Simulation summary

trigonal SnSiC (P-3m1) was studied in PET-OMat-S (machine-learned potential), where its formation energy equals 0.6 eV/atom.
Mg2PtPd (P4/mmm) was studied in optB88-vdW, where its formation energy equals -0.9 eV/atom.
Within WC, trigonal scandium nitride Sc$_2$N (P-3m1) is found to have a formation energy of -1.4 eV/atom.
monoclinic Rb$_5$TlC$_2$O$_6$F$_2$ (Pm) was studied in GGA-PBEsol, where its formation energy equals -1.9 eV/atom.
Within MACE-MPA-0 (machine-learned potential), SrMg2Y (P4/mmm) is found to have a formation energy of -0.1 eV/atom.
Within GGA-PBEsol, hexagonal zirconium silver tin carbide Zr$_4$AgSnC$_2$ (P-6m2) is found to have a formation energy of -0.7 eV/atom.
hexagonal strontium gold silicide SrAuSi (P6$_3$/mmc) was studied in WC, where its formation energy equals -0.7 eV/atom.
RbLiSe (P4/nmm) was studied in r²SCAN, where its formation energy equals -1.4 eV/atom.
tetragonal Mn-V-Co-Al compound MnVCo$_6$Al$_4$ (I4/mmm) was studied in r²SCAN (remark: doubtful), where its formation energy equals -0.4 eV/atom.
Within WC, hexagonal Ba-Sr compound BaSr (P6$_3$/mmc) is found to have a formation energy of 0.0 eV/atom.
Within PET-OMat-S (machine-learned potential), monoclinic Al$_2$B$_4$As$_3$P$_3$ (Cm) is found to have a formation energy of -0.1 eV/atom.
Within SevenNet-0 (machine-learned potential), rhombohedral cesium lanthanum thallium iodide CsLaTl$_2$I$_6$ (R3) is found to have a formation energy of -1.4 eV/atom.
BaSr7Pb16 (Pm) was studied in GGA-PBEsol, where its formation energy equals -0.4 eV/atom.
Within GGA-PBEsol, trigonal Cs$_3$BrI$_2$ (P-3m1) is found to have a formation energy of -1.8 eV/atom.
Within LDA, tetragonal Co-Al compound CoAl$_2$ (P4/mmm) is found to have a formation energy of -0.5 eV/atom.
Within r²SCAN, tetragonal indium gallium arsenide In$_3$Ga$_2$As$_5$ (I-4m2) is found to have a formation energy of -0.4 eV/atom.
Within LDA, rhombohedral zirconium indium nitride Zr$_2$InN (R3m) (remark: doubtful: it includes the strain energy of another functional's geometry) is found to have a formation energy of -1.3 eV/atom.
orthorhombic Au-Ag-Cu compound Au$_2$AgCu (Cmmm) was studied in PET-OMAD-S (machine-learned potential), where its formation energy equals 0.0 eV/atom.
Within r²SCAN, MgRhSb (F-43m) is found to have a formation energy of -0.6 eV/atom.
Within GGA-PBEsol, cubic gallium niobium oxide GaNbO$_4$ (F-43m) is found to have a formation energy of -2.3 eV/atom.
Within OFR2, cubic Cu-Sn-Bi compound CuSnBi (F-43m) is found to have a formation energy of 0.1 eV/atom.
Within r²SCAN, trigonal CoAg$_3$C$_6$N$_6$ (P-31m) is found to have a formation energy of 0.3 eV/atom.
Within GGA-PBEsol, rhombohedral silver indium bismuth chloride Ag$_2$InBiCl$_6$ (R3) is found to have a formation energy of -0.7 eV/atom.
Within SevenNet-l3i5 (machine-learned potential), NaLiO2 (P-6m2) is found to have a formation energy of -1.0 eV/atom.